First-principles data

r2SCAN predicts that Rh₂VTa₅ in No. 115 has an absorptive part of the interband relative permittivity at 0.5 eV of 94, an absorptive part of the interband relative permittivity at 0.75 eV of 72, an absorptive part of the interband relative permittivity at 1 eV of 52, an absorptive part of the interband relative permittivity at 1.25 eV of 46, an absorptive part of the interband relative permittivity at 1.5 eV of 46 and an absorptive part of the interband relative permittivity at 2 eV of 40.